Calculated properties

Within r2SCAN ΔSCF on r2SCAN+rVV10 geometries, a surface Si atom (bonded to 3 N, and to C of the adsorbate; 0.2 Å below the adsorbate-free surface's top heavy atom) beside reacted SiMe3(NHSiMe3) (split into C5H16NSi2 (on N and Si) and CH3 (on Si)) on clean β-Si<sub>3</sub>N<sub>4</sub>(0001) surface (adsorbed at a surface density of 0.67 × 10¹⁴ per cm²) (remark: its lab check passed, but had no case like this; the surface is metastable, as it has a lower form; other products may be lower) is found to have a Si 2p3/2 core-level binding energy (CLBE, from the surface's pre-adsorption vacuum level, aligned to one measured peak) of 106.98 eV, a Si 2p3/2 BE shift from the substrate signal of 0.17 eV, a ΔBE_initial(Si 2p3/2) vs. substrate peak of 0.12 eV and a core-hole screening contribution to the Si 2p3/2 BE shift relative to the substrate signal of 0.05 eV. Within r2SCAN ΔSCF on r2SCAN+rVV10 geometries, a surface Si atom (bonded to 2 Si and Ge, and to Cl of the adsorbate; 0.7 Å below the adsorbate-free surface's top heavy atom) beside intact adsorbed ZrCl4 on clean p(2×2)-reconstructed Si<sub>0.5</sub>Ge<sub>0.5</sub>(100) surface with asymmetric dimers (adsorbed at a surface density of 0.82 × 10¹⁴ per cm²) (remark: its lab check passed, but had no case like this; one random arrangement of the alloy) is found to have a Si 2p3/2 core-level binding energy (CLBE, from the surface's pre-adsorption vacuum level, aligned to one measured peak) of 104.88 eV, a Si 2p3/2 BE shift from the substrate signal of 0.67 eV, a ΔBE_initial(Si 2p3/2) vs. substrate peak of 0.56 eV and a core-hole screening contribution to the Si 2p3/2 BE shift relative to the substrate signal of 0.11 eV. Within PBEsol ΔSCF on r2SCAN+rVV10 geometries, a Si atom (in C6H15O3Si; bonded to 3 O, and to F of the surface) of reacted Si(OEt)4 (split into C6H15FO3Si (with F from the slab, with no bond to the surface) and C2H5O (on Si)) on Si(100)-(2×1), with one F on each dimer atom (coverage 0.85 per nm²) (remark: its lab check passed, but had no case like this; other products may be lower) is found to have a Si 2p3/2 core-level binding energy (CLBE, from the surface's pre-adsorption vacuum level, aligned to one measured peak) of 107.88 eV and a Si 2p3/2 BE shift from the substrate signal of 2.25 eV. A surface Si atom (bonded to 3 Co and 3 Si, and to Cl of the adsorbate; 0.1 Å below the adsorbate-free surface's top heavy atom; one of 2 alike) beside reacted NbCl5 (split into Cl3Nb (on Co and Si) and 2 × Cl (on Si)) on adsorbate-free (111) surface of CoSi<sub>2</sub> with Si/Co/Si as its top three atomic layers (adsorbed at a surface density of 0.91 × 10¹⁴ per cm²) was studied in RPBE ΔSCF on r2SCAN+rVV10 geometries (remark: its lab check passed, but had no case like this; other products may be lower), where its Si 2p3/2 BE (vs. E<sub>F</sub>, one-point calibration to experiment) equals 99.79 eV and its Si 2p3/2 BE shift from the substrate signal equals 0.29 eV. Within PBEsol ΔSCF on r2SCAN+rVV10 geometries, a surface Si atom (bonded to O and 2 C, and to O of the adsorbate; 1.4 Å below the adsorbate-free surface's top heavy atom) beside reacted SOCl2 (turned into CH3Cl2OS (with CH3 from the slab, on Si)) on trimethylsilylated α-cristobalite SiO<sub>2</sub>(101) (2.4 OSiMe3/nm², 2.4 OH/nm²) (adsorbed at a surface density of 0.61 × 10¹⁴ per cm²) (remark: its lab check passed, but had no case like this; one of several forms of this termination; other products may be lower) is found to have a Si 2p3/2 core-level binding energy (CLBE, from the surface's pre-adsorption vacuum level, aligned to one measured peak) of 106.40 eV and a Si 2p3/2 BE shift from the substrate signal of -1.19 eV. A Si atom (in a molecule with no bond to the surface; bonded to N and 3 C) of intact adsorbed trimethyl(pyrrolidino)silane on hydroxylated α-Al<sub>2</sub>O<sub>3</sub> (0001) facet with bridge-bonded OH at a surface concentration of 15.3/nm² (adsorbed at a surface density of 0.73 × 10¹⁴ per cm²) was studied in r2SCAN ΔSCF on r2SCAN+rVV10 geometries (remark: its lab check passed, but had no case like this), where its Si 2p3/2 core-level binding energy (CLBE, from the surface's pre-adsorption vacuum level, aligned to one measured peak) equals 105.08 eV.